Ba11InSb9 (Iba2)
functional: r2SCAN+rVV10
electron effective mass along the c axis: 1.3 mₑ
effective mass of electrons along the crystallographic b axis: 1.3 mₑ
conduction-band effective mass along a: 11 mₑ

monoclinic manganese chromium iodide MnCrI4 (C2/m, #12)
functional: r2SCAN+U+rVV10
electron mass 20° off the [10−1] direction: 0.75 mₑ
effective mass of electrons along the crystallographic b axis: 0.84 mₑ
effective electron mass at 23° to the a* axis: 1.2 mₑ